DFT results

When β-CuB4O7 is calculated with r2SCAN+U, the calculated energy band gap is 2.46 eV. When CaPbTi2O6 in Pmc21 is calculated with HSE06 hybrid DFT, the calculated energy band gap is 3.45 eV. When Li3VSe4 in P-43m is calculated with evGW0, the calculated energy band gap is 3.80 eV. When Na2Bi4O7 in C2/c, monoclinic is calculated with DD-r2SCANH with spin-orbit coupling, the calculated energy band gap is 4.48 eV.